{"formula": "hydroxyl-covered (0001) face of alpha-Al2O3 bearing 15.3 bridged OH groups per square nanometre", "case": "Br atom (bonded to 3 F, and to O of the surface) of intact adsorbed BrF3, adsorbed at an areal density of 0.73/nm²", "xc": "PBEsol ΔSCF on r²SCAN+rVV10 geometries", "remark": "not checked against measurements; less sure, as electrons probably drifted into a level that the hole pulls down", "Br 3d5/2 core-level shift with respect to Br bound to 3 F atoms in gaseous BrF3 [eV]": -4.05}